We ran DFT (PBEsol) on ε-HfH2 in I4/mmm and found that its density of electronic states g(E) within roughly 0.2 eV on either side of the Fermi level is 0.182 states/eV per atom, its average Fermi velocity is 4.743 10⁵ m/s, its direction-averaged Drude plasma frequency is 3.931 eV, its intraband plasma energy for polarisation parallel to the basal plane is 3.884 eV, its unscreened plasma frequency along c is 4.023 eV and its ⟨ρλ⟩ (orientational average) is 18.96 10⁻¹⁶ Ω m². When θ-TaN in #187 is calculated with PW91, the density of electronic states g(E) within roughly 0.2 eV on either side of the Fermi level is 0.035 states/eV per atom.